Task: estimate the rev-vdW-DF2 result for the reaction CuI* → Cu* + I* on Al-terminated θ-CuAl2(001) (remark: this method missed its lab check; the saddle has no imaginary mode on a rigid slab; the surface itself rearranges).
Answer: activation energy from the adsorbed reactant 0.31 eV and apparent activation energy relative to the gas-phase reactant -2.88 eV

Task: estimate the r²SCAN+rVV10//rev-vdW-DF2 result for the surface reaction CHC(ads) → CH(ads) + C(ads) on Si-terminated PtSi(011) (lattice constants b < a < c) (remark: the same calculation in rev-vdW-DF2 missed its lab check; the surface itself rearranges; only an estimate, as no saddle converged).
Answer: activation energy from the adsorbed reactant 2.70 eV

Task: estimate the optB88-vdW//rev-vdW-DF2 result for the reaction Ti(NH)F3* → TiF3* + NH* on N/Ti-terminated TiN(100) (remark: the same calculation in rev-vdW-DF2 missed its lab check).
Answer: activation energy from the adsorbed reactant 2.62 eV

Task: estimate the r²SCAN+rVV10//rev-vdW-DF2 result for the decomposition of surface-bound NHN to surface-bound NH and nitrogen adatom on Ni(111) (remark: the same calculation in rev-vdW-DF2 missed its lab check).
Answer: activation energy from the adsorbed reactant 0.51 eV

Q: What does rev-vdW-DF2 give for the reaction Ti(CH3CH(CH2)CH3)Br3* → Ti(CH3C(CH2)CH3)Br3* + H* on Al-terminated γ-TiAl(110) (remark: this method missed its lab check; further bonds break past the saddle)?
A: The activation energy from the adsorbed reactant is 0.80 eV.

Q: What does RPBE//rev-vdW-DF2 give for surface decomposition of AlCl4* to AlCl3* + Cl* on the Al termination of Al3Ta(110)?
A: The activation energy from the adsorbed reactant is 0.03 eV.

Task: estimate the optB88-vdW//rev-vdW-DF2 result for the decomposition of surface-bound CH2C(O)CHC(C)O to surface-bound CHC(O)CHC(C)O and hydrogen adatom on Rh(211) (remark: the same calculation in rev-vdW-DF2 missed its lab check).
Answer: activation energy from the adsorbed reactant 0.99 eV

Q: What does optB88-vdW//rev-vdW-DF2 give for SiH3SiH2_ads → SiH3_ads + SiH2_ads on ScSi(010) (Sc/Si-term., c < a < b) (remark: the same calculation in rev-vdW-DF2 missed its lab check)?
A: The activation energy from the adsorbed reactant is 0.80 eV.

Q: What does RPBE//rev-vdW-DF2 give for the bond-breaking step that turns adsorbed AlH2(CH2CHCH2) into adsorbed AlH(CH2CHCH2) plus hydrogen adatom on Al/Rh-terminated RhAl(110)?
A: The activation energy from the adsorbed reactant is 0.03 eV and the apparent activation energy relative to the gas-phase reactant is -2.41 eV.

Task: estimate the optB88-vdW//rev-vdW-DF2 result for the reaction AlCpCl* → Al(Cp)* + Cl* on Al-terminated Al3Ti(110) (remark: the same calculation in rev-vdW-DF2 missed its lab check).
Answer: activation energy from the adsorbed reactant 0.29 eV

Q: What does r²SCAN+rVV10//rev-vdW-DF2 give for the reaction Ti(N(CH3)2)Cl* → Ti(N(CH3)2)* + Cl* on Si-terminated C49-TiSi2(021) (axes a < c < b) (remark: the same calculation in rev-vdW-DF2 missed its lab check)?
A: The activation energy from the adsorbed reactant is 0.78 eV.

Q: What does RPBE//rev-vdW-DF2 give for cyclo[CH(SiH3)CHCHCHCH](ads) → cyclo[CH(SiH2)CHCHCHCH](ads) + H(ads) over Si-terminated NiSi2 (111)?
A: The activation energy from the adsorbed reactant is 1.63 eV and the apparent activation energy relative to the gas-phase reactant is 1.42 eV.